Computed values

## TaCo2Ni (P4/mmm, No. 123), neutral Co antisite on the Ni site (CoNi), 32-atom cell
optPBE-vdW results
density of states within about 0.4 eV of the Fermi level: 0.743 states/eV per atom
spin polarisation near the Fermi level: -28.83 %
net spin moment of the cell: 6.752 μB
largest spin moment on one atom: 0.460 μB

## Sb2Se2Te (R-3m, No. 166), vanadium atom occupying a Sb lattice site, 1 in 14
r2SCAN+rVV10 results
calculated widest gap near the Fermi level: 0.391 eV
calculated gap between filled and empty levels: 0.041 eV

## (10-11)-oriented Ir3Co2 surface (R-3m, No. 166), 4.6 Å film
r2SCAN results
net magnetic moment: 1.21 μB/atom

## TiNi2Al5 (I4/mmm, No. 139)
PET-OMat-S (machine-learned potential) results
elastic constant C44: 94.86 GPa
Poisson's ratio (Hill average): 0.224
longitudinal speed of sound in a polycrystal: 7.263 km/s
transverse speed of sound in a polycrystal: 4.334 km/s
elastic Debye temperature: 593.6 K